gaseous norbornadiene, name: bicyclo[2.2.1]hepta-2,5-diene
functional: CCSD(T)//ωB97X-D3(BJ)
first vertical ionization energy: 8.81 eV
adiabatic IE: 8.35 eV

the gas-phase dissociative ionization e⁻ + SiH3(iPr) → SiH2(iPr) + H⁺ + 2 e⁻
functional: PBE0-D3(BJ)//ωB97X-D3(BJ)
remark: not checked against measurements
0 K thermochemical limit for the reaction: 17.36 eV

Pb [Fm-3m], slip by 1/6[11-2] on (111), beside an intrinsic fault, as in twinning
functional: RPBE on r²SCAN geometries
remark: not checked against measurements
γus (normal relaxation only, referenced to perfect crystal): 74.4 mJ/m²
generalised planar fault energy at full slip, measured from the fault-free crystal, with relaxation restricted to the normal direction: 47.3 mJ/m²

Σ79 (11 1 6)[11-2] symmetric tilt grain boundary in bcc Ta
functional: r2SCAN
distance from the center of the largest interstitial hole to the nearest nucleus: 2.13 angstrom

the gas-phase dissociative ionization e⁻ + AlH(nPr) → Al(nPr)⁺ + H + 2 e⁻
functional: B2GP-PLYP-D3(BJ)//ωB97X-D3(BJ)
remark: not checked against measurements
0 K thermochemical limit for the reaction: 9.25 eV

an adlayer of CN on Ir(211), 1.09 nm² cell
functional: r²SCAN+rVV10//rev-vdW-DF2
remark: the surface itself rearranges
coverage-dependent average formation energy per adsorbate, θ = 14.6 nm⁻², relative to CH4, NH3 and H2 in the gas phase: 3.28 eV

bare C54-phase TiSi2(001), surface Si atom (bonded to 2 Si and 4 Ti, and to C of the adsorbate; 0.1 Å above the adsorbate-free surface's top heavy atom) beside intact adsorbed EtCOOH, surface coverage 0.64 nm⁻²
functional: r²SCAN ΔSCF on r²SCAN+rVV10 geometries
remark: its lab check passed, but had no case like this; the thin slab distorts; the surface is metastable, as it has a lower form; a bond of the surface opens
Si 2p3/2 binding energy (referenced to the Fermi level, calibrated to one measured line): 99.31 eV
ΔEB(Si 2p3/2) relative to the substrate line: 0.34 eV
ΔBE_initial(Si 2p3/2) vs. substrate peak: 0.29 eV
core-hole screening contribution to the Si 2p3/2 BE shift relative to the substrate signal: 0.05 eV

reconstruction of the clean β-phase Ga2O3 (010) face, after HBr adsorption (7.3 molecules nm⁻²), removal of one surface atom as GaBr3(g), A = 1.37 nm² per surface cell
functional: r²SCAN+rVV10
remark: not checked against measurements; a rebuilt layer, which a real surface needn't reach; an upper bound
removal energy at the easiest site found, with any ligands taken from the surface: 1.35 eV

the reaction PH3* → PH2* + H* on Ru(0001)
functional: harmonic transition-state theory on RPBE//rev-vdW-DF2
remark: the saddle is mainly another motion than the bond's breaking
log10 of the rate constant of the forward reaction in s⁻¹ at 200 °C: 10.8
log10 of the rate constant of the forward reaction in s⁻¹ at 300 °C: 11.0
log10 of the rate constant of the forward reaction in s⁻¹ at 400 °C: 11.1
log10 of the reverse rate coefficient in s⁻¹ per surface site at 300 °C, for unit coverages of the reacting species: 2.3
log10 of the reactive uptake coefficient per gas-surface collision at T = 300 °C: 0.0

clean Cu(111), HfI4 adsorbed on a full inhibitor layer of 3-hexyne (bound by hexyne → C6H9* + ½ H2; 2.7 per nm²), slab cell with a surface area of 1.48 nm²
functional: r²SCAN+rVV10
remark: the inhibitors move aside, over an unknown barrier
nearest-neighbor distance from the molecule's I to surface Cu: 2.63 angstrom
closest Hf···C contact, Hf of the molecule to C of an inhibitor: 2.27 angstrom
z(Hf, precursor) − z(top heavy atom, undisturbed layer): 0.5 angstrom
net QTAIM (Bader) charge of the adsorbed species: -0.04 e

oxygen vacancy after NH addition in the near-interface region of an all-amorphous SiO2-on-InGaZnO4 stack (model #2), a-InGaZnO4 side of interface 1, d = 3.2 Å
functional: HISS
remark: one site in one model; a nearby site is lower; a lower state of another sort isn't counted; a lower structure may be missing; the passivant doesn't stay bonded at the defect; includes a wider rearrangement of the stack; not checked against measurements
binding energy (positive if bound) relative to a free NH radical, charge +2 before and after: 2.84 eV
binding energy with respect to a gas-phase NH radical (positive when bound) for EF at the valence band edge of amorphous InGaZnO4: 2.84 eV

Ta3AlC2 MAX phase, relaxed using the r2SCAN functional
functional: HSE06 + Boltzmann transport with a constant mean free path
remark: not checked against measurements; this method found a gap on its coarse mesh, which may be false
transverse ordinary magnetoresistance Δρ/ρ0 (three-axis mean, B × mean free path = 100 T·nm): 8.6 %
transverse ordinary magnetoresistance Δρ/ρ0 (three-axis mean, B × mean free path = 1000 T·nm): 290 %
longitudinal orbital MR (three-axis average, field × mean free path = 100 T nm): 2.3 %
longitudinal orbital MR (three-axis average, field × mean free path = 1000 T nm): 20 %

sinoite (Si2N2O), P dopant on a Si site next to H at an interstitial site (P_Si–H_i), charge 0, C1 symmetry, atom: the defect's H, with 1 P as neighbours
functional: r2SCAN
single-atom spring constant k_max along the stiffest direction with all other atoms clamped: 19.7 eV/Å²
intermediate principal value of the onsite force-constant tensor Φii (all other atoms clamped): 7.06 eV/Å²
self-force constant along the softest principal axis with the rest of the lattice frozen: 5.52 eV/Å²
ΔZPE (H − D, harmonic approximation): 88 meV

Al_Ni substitutional defect at the Σ5 (210)[001] symmetric tilt GB in NiSi2 (fluorite), A = 1.30 nm² per solute
functional: r2SCAN
remark: not checked against measurements; the fracture surfaces are metastable; the cut leaves faces that lie above the crystal's plain ones
Rice-Wang change in cleavage work per impurity atom (negative when embrittling), impurity at its minimum-energy site on either cleaved surface: -0.89 eV
Δ(2γ_int), solute at its most stable site on either fracture surface: -0.11 J/m²
ΔE_seg,surf vs substitutional site in bulk NiSi2, most stable site on either fracture surface, negative if bound: -2.85 eV

Bi-doped SiGe (F-43m, 7.3×10²⁰ cm⁻³, 3.12% of Si sites substituted), atomically ordered alloy, neutral dopants on a regular lattice, r2SCAN cell of the dopant-free crystal, SOC off
functional: HSE06 on r²SCAN geometries
remark: not checked against measurements
number of free electrons donated by each dopant atom: 1
computed bandgap of the undoped material: 1.091 eV

zinc-blende SiC, Mo dopant on a Si site (Mo_Si), most favourable atomic arrangement for each defect charge
functional: HSE06
remark: not checked against measurements
(+1/0) level relative to the valence band maximum: 1.27 eV
pressure coefficient of the (+1/0) charge transition level with respect to the valence band edge: 10 meV/GPa
pressure coefficient of EC − ε(+1/0): -13 meV/GPa